Calculated properties

Task: estimate the r2SCAN result for chromium at the iridium position in iridium(IV) oxide (IrO2) (P4_2/mnm) (chemical potentials bounded by the elemental phases or spontaneous vacancy formation, competing compounds not considered) (remark: not checked against measurements).
Answer: Cr impurity formation energy in the Ir-rich limit, referenced to bulk Cr -3.84 eV and Cr impurity formation energy in the O-rich limit, referenced to bulk Cr -6.70 eV